Compound, Symmetry, Case, Theory, Remark, Result
SnTe5, P2/m, "(100) surface, 5.5 Å film", PBEsol, doubtful: the gap is so narrow that the bands may be crossed or inverted, computed minimum vertical band gap 0.451 eV
tetragonal GaIn4As4N, "I4/m, No. 87", -, r²SCAN, -, formation energy from the elements 0.0 eV atom⁻¹
6R-TaS2, -, "I_S (site 4 of 4), 1 out of 16", r²SCAN+D3(BJ), -, energy of substitution 1.2 eV
TiCo2Ni3Al4, P4mm, "Zn substituting for Al (site 2 of 4), 5% Zn", vdW-DF2, -, density of states within about 0.4 eV of the Fermi energy 0.651 states/eV per atom; spin polarisation near the Fermi level 3.64 %; total magnetization of the cell 2.015 μB; maximum atom-resolved spin moment 0.263 μB
monoclinic Cr2NiAg2Se6, "C2/m, No. 12", "V_Se⁰ (site 2 of 2), 33-atom supercell, elemental reference states", r²SCAN+rVV10, doubtful: it includes the strain energy of another functional's geometry, energy of formation 2.0 eV
orthorhombic ordered Sn0.5Si0.5O2, "Cmmm, No. 65", -, mBJ, -, computed largest eigenvalue gap in the neighborhood of the Fermi level 3.849 eV; computed energy of the lowest unoccupied state relative to the highest occupied state 3.849 eV
trigonal Ge3N4, "P31c, No. 159", "Mn_Ge (site 2 of 2), 1 out of 12", HISS, doubtful, computed largest eigenvalue gap in the neighborhood of the Fermi level 2.262 eV
monoclinic Co5FeMn, "P2/m, No. 10", -, PBEsol, doubtful, density 9.337 g cm⁻³; mean nearest-neighbor separation 2.418 Å; unit-cell parameter a 4.232 Å; b lattice parameter 2.440 Å; cell length c 14.03 Å; angle between the a and c axes of the conventional cell 95.71 degrees
AuBO2, C2/c, -, N12, -, mean clamped-ion dielectric constant 3.806; n∞ (orientational average) 1.951
(110)-oriented half-Heusler IrTiAs surface, -, 10.4-Å-thick slab, r²SCAN, -, specific surface energy 1.9 J/m2
tetragonal CuAgSr2O4, "P4/mmm, No. 123", -, PBEsol, -, "C44 39.76 GPa; polycrystalline Poisson's ratio ν (Hill average) 0.271; polycrystalline longitudinal elastic wave velocity vl 5.596 km s⁻¹; speed of sound (shear waves, polycrystal) 3.136 km s⁻¹; Debye temperature from elastic constants 433.5 K"
HfZrAs2S2, Imm2, "(100) surface, 5.3 Å film", HISS, doubtful: it includes the strain energy of another functional's geometry, specific surface energy 1.3 J/m2
monoclinic YSrBS4, "P2_1/m, No. 11", "Be_B, 1 out of 4", r²SCAN, -, unit-cell parameter a 6.242 Å; b lattice parameter 6.207 Å; cell length c 7.990 Å; average bond length at the dopant site (4 nearest neighbors) 2.096 Å; change in cell volume per atom 0.433 %
(100)-oriented orthorhombic Si2CGe surface, "Fmm2, No. 42", 7.0-Å-thick slab, TM, -, E_vac − E_VBM 5.0 eV
(001)-oriented tetragonal PdTi4S8 surface, "I-4m2, No. 119", 9.9-Å-thick slab, PBEsol, -, specific surface energy 0.4 J/m2
monoclinic Zr5C3Sn2, "C2/m, No. 12", "S_C (site 2 of 2), 1 out of 9", PET-OMat-S (machine-learned potential), -, energy of substitution -0.6 eV